Calculated properties

[r2SCAN+U] AgZnCrF6 in P-31c: 298 K rms displacement ⟨u_c²⟩^(1/2) of fluorine atoms = 0.152 Å, rms displacement of F perpendicular to c at 298 K = 0.131 Å
[r2SCAN+SOC] paracostibite CoSbS, electrons in the conduction band (remark: The undoped crystal's own electrons and holes change the coefficient by 10 μV/K or more up to 10¹⁸ per cm³ at 600 K and up to 10²⁰ at 900 K, and the second set's often at heavier doping and lower temperature too. Those values hang on the gap, and on giving electrons and holes the same relaxation time. r2SCAN usually makes a gap too narrow. HSE06 gives these bands a gap of 1.32 eV): Seebeck coefficient at room temperature and a carrier concentration of 1e+18 cm⁻³ = -608 μV K⁻¹, Seebeck coefficient at room temperature and a carrier concentration of 1e+19 cm⁻³ = -410 μV K⁻¹, Seebeck coefficient at room temperature and a carrier concentration of 1e+20 cm⁻³ = -218 μV K⁻¹, Seebeck coefficient at room temperature and a carrier concentration of 1e+21 cm⁻³ = -94 μV K⁻¹
[r2SCAN+rVV10] trigonal Te: thermal expansion coefficient along the a axis at room temperature = 31.0 ppm/°C, linear thermal expansion coefficient α_b at room temperature = 31.0 ppm/°C, α_c(300 K) = -1.3 ppm/°C [experiment: linear thermal expansion coefficient = 28 10⁻⁶/K (trigonal, in the basal plane, 298 K), linear thermal expansion coefficient = -1.6 10⁻⁶/K (A8, along c)]
[HSE06+SOC] Sr3SeS2 in Immm, electrons: Seebeck coefficient at room temperature and a carrier concentration of 1e+18 cm⁻³ = -491 μV K⁻¹, Seebeck coefficient at room temperature and a carrier concentration of 1e+19 cm⁻³ = -296 μV K⁻¹, Seebeck coefficient at room temperature and a carrier concentration of 1e+20 cm⁻³ = -122 μV K⁻¹, Seebeck coefficient at room temperature and a carrier concentration of 1e+21 cm⁻³ = -29 μV K⁻¹
[PBEsol on HSE06 bands+SOC] MgZnSe2 in P-4m2, holes: μ_drift (∥ a, 300 K) = 35 cm2/V·s, carrier drift mobility in the c direction at room temperature = 33 cm2/V·s
[r²SCAN] ZrSnO4 in I-4m2, calculated at 300 K: cubic anharmonic force as a percentage of the harmonic force at classical thermal displacements = 13, four-phonon share of heat-carrying phonon scattering in per cent = 6, coherences' conductivity κ_C as a percentage of total lattice thermal conductivity = 1
[r²SCAN] Na4Al3Ge3O12Br in P-43n, calculated at 600 K: median phonon MFP for thermal transport = 43 nm, median velocity of the phonons responsible for heat conduction = 2.5 km/s, κ-weighted median phonon relaxation time = 16 ps
[r2SCAN+rVV10] MgAs2Te4 in R-3m: ω_max = 262 cm-1, maximum ω_LO(Γ) = 262 cm-1, centroid of the phonon DOS = 112 cm-1, T_D derived from the average phonon frequency = 215 K, maximum phonon gap = 0 cm-1, zero-point vibrational energy (ZPVE) = 20.8 meV/atom
[r²SCAN] MgBeSi2As4 in I-4: clamped-ion dielectric permittivity ε(∞) = 9.40, lattice contribution to the static dielectric constant = 1.65, refractive index = 3.07, optical anisotropy Δn = 0.068, R (below E_g) = 0.258, electronic polarisability = 29.8 Å³ per formula unit
[HSE06+SOC] ThNiSn in F-43m, p-type carriers: Seebeck coefficient at 900 K and a carrier concentration of 1e+18 cm⁻³ = -25 μV K⁻¹, Seebeck coefficient at 900 K and a carrier concentration of 1e+19 cm⁻³ = 5 μV K⁻¹, Seebeck coefficient at 900 K and a carrier concentration of 1e+20 cm⁻³ = 161 μV K⁻¹, Seebeck coefficient at 900 K and a carrier concentration of 1e+21 cm⁻³ = 116 μV K⁻¹
[r2SCAN+U] FeBO3 in Pnma: average frequency weighted by the Fe partial VDOS = 240 cm-1, average frequency weighted by the B partial VDOS = 877 cm-1, average frequency weighted by the O partial VDOS = 517 cm-1
[r²SCAN] Li6AsS5I in Cc: theoretical VBM–CBM gap = 1.8 eV